When rhombohedral Al2In3As5 [R-3m, No. 166] is calculated with PET-MAD-S 1.6 (machine-learned potential), the lowest ω_opt(Γ) (< 0 if imaginary) is 42.60 cm^-1. When trigonal MoWAs2Br2 [P3m1, No. 156] (-2% (0001) biaxial strain) is calculated with TASK, the electron band mass is 0.50 m_0.